Q: What does r²SCAN give for GaSi3 (P-1)?
A: The D_calc is 3.16 g/cm3, the formation energy with respect to competing phases is 32 meV per atom, the cohesive energy is 4.18 eV atom⁻¹ and the D(EF) is 0.08 per eV per atom.

Task: estimate the r2SCAN+rVV10 result for Au4MoTe4 (P63/mmc).
Answer: D_calc 10.69 g/cm3, formation energy with respect to competing phases 192 meV per atom, cohesive energy 3.42 eV atom⁻¹ and D(EF) 0.38 per eV per atom

Q: What does r2SCAN+rVV10 give for IrTe3 (P-31m)?
A: The D_calc is 8.70 g/cm3, the cohesive energy is 4.01 eV atom⁻¹ and the D(EF) is 0.089 per eV per atom.
Measurements on IrTe3 (phase not stated) find a density of 9.5 g/cm³ (298 K).

Task: estimate the GGA-PBEsol result for Ti3RePt (I4mm).
Answer: D_calc 11.50 g/cm3, formation energy with respect to competing phases 33 meV per atom and D(EF) 0.48 per eV per atom

Q: What does r2SCAN+rVV10 give for CsGa3Te8Cl12 (P1)?
A: The D_calc is 3.82 g/cm3, the formation energy with respect to competing phases is 29 meV per atom and the cohesive energy is 2.89 eV atom⁻¹.

Q: What does r²SCAN give for ZnPdScF7 (P21212)?
A: The D_calc is 4.46 g/cm3, the formation energy with respect to competing phases is 20 meV per atom and the cohesive energy is 4.46 eV atom⁻¹.

Task: estimate the r²SCAN result for CuSc2O4 (P21/c).
Answer: D_calc 4.66 g/cm3, formation energy with respect to competing phases 62 meV per atom and cohesive energy 6.24 eV atom⁻¹

Q: What does r²SCAN give for HfNbSi2 (Pmmn)?
A: The D_calc is 8.45 g/cm3, the formation energy with respect to competing phases is 88 meV per atom, the cohesive energy is 6.24 eV atom⁻¹ and the D(EF) is 0.45 per eV per atom.

Task: estimate the r²SCAN result for ScGeNbO6 (P-1).
Answer: D_calc 5.29 g/cm3 and formation energy with respect to competing phases 38 meV per atom

Q: What does r2SCAN+rVV10 give for Ga4SnO8 (P2/m)?
A: The D_calc is 5.92 g/cm3 and the cohesive energy is 4.98 eV atom⁻¹.

Q: What does r²SCAN give for In3Ge2 (P21/m)?
A: The D_calc is 6.30 g/cm3, the cohesive energy is 2.98 eV atom⁻¹ and the D(EF) is 0.28 per eV per atom.

Q: What does r²SCAN give for Zr2NiN (Cmcm)?
A: The D_calc is 7.32 g/cm3, the cohesive energy is 6.32 eV atom⁻¹ and the D(EF) is 0.678 per eV per atom.

Q: What does r²SCAN give for KZn2Po2 (P21/c)?
A: The D_calc is 6.17 g/cm3, the formation energy with respect to competing phases is 34 meV per atom and the cohesive energy is 2.16 eV atom⁻¹.

Q: What does r²SCAN give for SrCu2O3 (Cmmm)?
A: The D_calc is 5.51 g/cm3 and the cohesive energy is 4.56 eV atom⁻¹.

Q: What does r2SCAN+rVV10 give for Cr2SiOSe4 (Pmma)?
A: The D_calc is 4.39 g/cm3, the formation energy with respect to competing phases is 304 meV per atom, the cohesive energy is 4.13 eV atom⁻¹ and the D(EF) is 0.30 per eV per atom.

Q: What does r2SCAN+rVV10 give for Ca3LaAs3 (R3c)?
A: The D_calc is 4.39 g/cm3, the formation energy with respect to competing phases is 5 meV per atom and the cohesive energy is 4.38 eV atom⁻¹.

Q: What does r2SCAN+rVV10 give for ZnBe2Te3 (P31)?
A: The D_calc is 5.33 g/cm3, the formation energy with respect to competing phases is 10 meV per atom and the cohesive energy is 3.30 eV atom⁻¹.

Task: estimate the r2SCAN+rVV10 result for Sc2Zr4O8Se2S (P-3m1).
Answer: D_calc 5.35 g/cm3 and cohesive energy 6.99 eV atom⁻¹

Q: What does r2SCAN+U give for CaAgCoF6 (C2)?
A: The D_calc is 4.11 g/cm3 and the formation energy with respect to competing phases is 48 meV per atom.

Task: estimate the r2SCAN+U result for YNi2F7 (P21).
Answer: D_calc 4.83 g/cm3 and formation energy with respect to competing phases 17 meV per atom

Q: What does r2SCAN+U+rVV10 give for K2MoBr6 (P4/mnc)?
A: The D_calc is 3.96 g/cm3 and the formation energy with respect to competing phases is -4 meV per atom.

Q: What does r²SCAN give for Ba2Ca3O5 (C2/m)?
A: The D_calc is 4.75 g/cm3, the formation energy with respect to competing phases is 55 meV per atom and the cohesive energy is 5.43 eV atom⁻¹.

Task: estimate the r²SCAN result for GeWN3 (P63/mmc) (no spin).
Answer: D_calc 9.10 g/cm3 and cohesive energy 5.59 eV atom⁻¹

Task: estimate the r²SCAN result for Ti7Mn2Cu3O2 (Imma).
Answer: D_calc 6.07 g/cm3, cohesive energy 4.97 eV atom⁻¹ and D(EF) 0.543 per eV per atom